Calculated properties

When HfO9Pb3SnZr (#6) is calculated with PBEsol, the directional harmonic mean hole mass ⟨1/mh*⟩⁻¹ is 0.762 m0 and the ΔE_mix vs. Amm2 Pb3ZrSn2O9 and Amm2 Pb3ZrHf2O9 is -4.032 meV per atom.
When Zn2SiGeP4 (I-4) is calculated with optB86b-vdW+U, the directional harmonic mean hole mass ⟨1/mh*⟩⁻¹ is 0.272 m0.
We ran PBEsol on HfMg2O6Sn (#146) (remark: doubtful) and found that its directional harmonic mean hole mass ⟨1/mh*⟩⁻¹ is 2.058 m0.
We ran r²SCAN on GeN4O2Si3 (#1) (remark: doubtful) and found that its directional harmonic mean hole mass ⟨1/mh*⟩⁻¹ is 2.859 m0.
When AlO4ScZn (#160) is calculated with PBE (remark: doubtful), the directional harmonic mean hole mass ⟨1/mh*⟩⁻¹ is 1.971 m0.
When Ba3H6N2Se12Sr (#174) is calculated with r²SCAN, the directional harmonic mean hole mass ⟨1/mh*⟩⁻¹ is 1.016 m0.
We ran r²SCAN on AlAs5Ga5Sb (#3) and found that its directional harmonic mean hole mass ⟨1/mh*⟩⁻¹ is 0.146 m0 and its ΔE_mix vs. C222 Ga5AlSb6 and C222 Ga5AlAs6 is 13.74 meV per atom.
When AlO14Sc2Si4Y (#5) is calculated with WC (remark: doubtful), the directional harmonic mean hole mass ⟨1/mh*⟩⁻¹ is 2.598 m0.
When WMoTe4 (Pmma) is calculated with rev-vdW-DF2 (remark: doubtful), the directional harmonic mean hole mass ⟨1/mh*⟩⁻¹ is 1.564 m0.
We ran vdW-DF-C09 on GeS2Se2Sn (#6) (remark: doubtful: the gap is so narrow that the bands may be inverted) and found that its directional harmonic mean hole mass ⟨1/mh*⟩⁻¹ is 0.537 m0.
We ran PBEsol+D3(BJ) on Al3As3GaIn2P3 (#8) and found that its directional harmonic mean hole mass ⟨1/mh*⟩⁻¹ is 0.204 m0.
When Bi2Sb2Se3Te3 (#8) is calculated with PBE (remark: doubtful), the directional harmonic mean hole mass ⟨1/mh*⟩⁻¹ is 0.394 m0.
When Sc6YGaN8 (P-1) is calculated with LAK, the directional harmonic mean hole mass ⟨1/mh*⟩⁻¹ is 0.400 m0.
We ran PBEsol on AlBrCl5Cs2In (#107) (remark: doubtful) and found that its directional harmonic mean hole mass ⟨1/mh*⟩⁻¹ is 0.931 m0.
We ran r²SCAN on Al3SbAs2 (Cmc21) and found that its directional harmonic mean hole mass ⟨1/mh*⟩⁻¹ is 0.302 m0.
We ran r²SCAN on Pb3CdTe4 (R-3m) and found that its directional harmonic mean hole mass ⟨1/mh*⟩⁻¹ is 0.221 m0.